Calculated properties

| Compound | Space group | System | Method | Remark | Result |
|---|---|---|---|---|---|
| WMoS2Se2 | P-6m2 | neutral Mo vacancy, under -1.5% of biaxial strain in the (0001) plane (on the ordered crystal's own axes), 24-atom cell, from the pure elements | optB88-vdW | doubtful: it includes the strain energy of another functional's geometry | formation energy 4.2 eV |
| ordered Mg0.625Hg0.375 | P63/mcm | neutral Hg vacancy, 32-atom cell | DFT-PBE | - | density of states within about 0.4 eV of the Fermi level 0.341 states/eV per atom |